Calculated properties

rev-vdW-DF2 gives cyclo[C(CH3)(SiI)CHCHCHCH] adsorbed on Sc/Si-terminated ScSi(010) (axes c < a < b) (remark: some starts fell apart, so it may be short-lived) a d(C–Si) in the adsorbate of 1.98 angstrom, a d(Si–I) in the adsorbate of 2.75 angstrom and a d(C–H) in the adsorbate of 1.17 angstrom.